Simulation summary

[MS-PBEl] AuSr6N (No. 12), sulfur replacing nitrogen, site fraction 1/4: density of states N(E) averaged over approximately EF ± 0.4 eV = 0.771 states/eV per atom